We ran hybrid DFT (HSE06) on orthorhombic K₂Zn₂ThSe₃S₂ (space group Cmcm, No. 63) and found that its computed energy band gap is 2.21 eV.